Computed values

formula & space group & system & functional & result \\
\hline
Be$_2$GePbP$_4$ & I-4 & - & DFT-HSE06 & volume 19.0 Å³ per atom \\
Li2TiO3 & Cmmm & on the lattice of Li2ZrO3 & SCAN0 & computed band gap 4.17 eV \\
delta-tungsten mononitride & P-6m2 & [0001]–[1-100] shear strain: +1.5% & DFT-r2SCAN & density of states within about 0.2 eV of the Fermi level 0.494 states/eV per atom; mean Fermi velocity 7.323 10⁵ m/s; energy relative to the unstrained cell 0.862 meV/atom; shear stress 1.846 GPa \\
CdHg$_3$Se$_2$STe & Cm & - & DFT-r2SCAN & mean distance from Se to its 4 nearest neighbours 2.686 Å; mean distance from S to its 4 nearest neighbours 2.596 Å \\
zinc hafnium nitride ZnHfN$_2$ & P3m1 & under an applied pressure of 20 GPa & DFT-r2SCAN & volume 11.0 Å³ per atom \\
PbGe$_4$Si & P3m1 & - & DFT-r2SCAN & density of states within about 0.2 eV of the Fermi level 0.091 states/eV per atom \\
scandium hafnium nitride ScHfN$_2$ & P4/mmm & - & DFT (LDA) & computed band gap 0.00 eV \\
In$_4$PAsSb$_2$ & Pmm2 & biaxially strained by +1% in the (001) plane & DFT-r2SCAN & longest distance from As to its first shell of neighbours 2.681 Å; strain normal to the (001) plane -1.095 % \\